When orthorhombic ordered NiIn0.5Ga0.5 (Pmm2) (compare: mixture) is calculated with LDA against the same mixture relaxed again, the energy in LDA above the mixture of its competing phases is 59 meV per atom.
When orthorhombic RbK4Li2Te2 (Pnma) (compare: mixture) is calculated with LDA against the same mixture relaxed again, the energy in LDA above the mixture of its competing phases is 30 meV per atom.